Computed values

crystal, symmetry, case, method, remark, result
Co3PtSi4, R3, -, GFN1-xTB (tight binding), -, volume per atom 13 Å3/atom
SbSe2, C2/c, -, GGA-PBEsol, -, calculated density 5.622 g/cm3; average nearest-neighbour interatomic distance 2.697 Å; a-axis length 15.87 Å; b 5.525 Å; cell parameter along the c axis 7.539 Å; cell angle beta (conventional cell) 90.48 degrees
Al₄Ga₄N₅P₃, Pm, -, GGA-PBE, -, shortest center-to-vertex distance in the Ga coordination polyhedron 1.975 Å; longest Ga bond length in the first coordination shell 2.302 Å
wurtzite CdS, P6₃mc, shear strain of +6.75% between the [0001] and [11̄00] directions, GGA-PBE, -, lowest q = 0 optical phonon frequency ν_opt (minus sign if imaginary) 42.93 cm-1
Pb3ZrSn2O9, Pmm2, -, r2SCAN meta-GGA, -, hole effective mass mh* harmonically averaged over directions 0.779 m_0
AuCuSn2, Pnnm, -, GGA-PBE, -, volume per atom 22 Å3/atom
Fe₂K₂RbO₄, Fdd2, -, PBE+U, -, largest local magnetic moment (spin contribution) 4.190 μ_B
ordered Sn₀.₅Ge₀.₅O, Cmc2₁, -, HSE06 hybrid DFT, -, theoretical Eg 2.3 eV
MoTe2, -, "sheet, -0.8% uniaxial strain in its plane, at right angles to a shortest lattice vector", Stillinger-Weber (force field), without LO-TO splitting, highest-frequency Γ mode without LO–TO splitting 331 cm-1
YSc2Al2N5, Imm2, -, GGA-PBEsol, -, me* 0.28 m_0
HfZrS4, -, sheet, GGA-PBE, -, CBM depth below vacuum 5.2 eV
Ga₄Cl₇, R3̄m, P = 6 GPa, rev-vdW-DF2, -, me* 0.50 m_0